First-principles data

Compound, System, Theory, Remark, Result
gas-phase dissociative ionization e⁻ + ZrCpMe → ZrCp⁺ + CH3 + 2 e⁻, -, r2SCAN-D4//ωB97X-D3(BJ), not checked against measurements, thermochemical threshold Eth(0 K) 8.33 eV
clean (110) surface of NiAl, "surface Al atom (bonded to 6 Ni and 4 Al, and to F of the adsorbate; 0.1 Å above the adsorbate-free surface's top heavy atom; Al-Ni 2.46 to 2.62 Å, Al-Al 2.88 to 3.01 Å, Al-adsorbate F 1.70 Å; one of 2 alike) beside reacted SF6 (split into F3S (on Ni) and 3 × F (on Al)), coverage 1.08 per nm²", PBEsol ΔSCF on r2SCAN+rVV10 geometries, "its lab check passed, but had no case like this; other products may be lower", Al 2p3/2 relative binding energy (substrate line set to zero) 0.31 eV